Simulation summary

(101)-oriented SiO₂ in the alpha-cristobalite phase with 4.9 surface Cl atoms per nm², etch step (*O)3SiCl + HCl(g) → (*O)2SiCl2 + *OH (HCl breaking the Si-O back bond), periodic slab with a lateral area of 1.63 nm² / transition-state theory on HSE06-D3(BJ)//r²SCAN+rVV10 with a CCSD(T) cluster correction (remark: r2SCAN+rVV10 missed its lab check on barriers) / log₁₀ of the barrier-crossing rate (s⁻¹ per free site) from the gas phase at 25 °C and 1 Torr -27.7 / log₁₀ of the barrier-crossing rate (s⁻¹ per free site) from the gas phase at 250 °C and 1 Torr -14.9 / log₁₀ of the barrier-crossing rate (s⁻¹ per free site) from the gas phase at 600 °C and 1 Torr -8.1 / decadic logarithm of the barrier-crossing rate constant in s⁻¹ from the adsorbed state at 25 °C -21.1 / decadic logarithm of the barrier-crossing rate constant in s⁻¹ from the adsorbed state at 250 °C -7.4